## NbN (space group I41md, #109), ε_biax = -0.75% in the (001) plane
PBE results
relative change in the (001) interplanar spacing: 0.348 %

## WGeSi (space group I4mm, #107), ε_biax = +0.75% in the (001) plane
PBE results
relative change in the (001) interplanar spacing: -0.311 %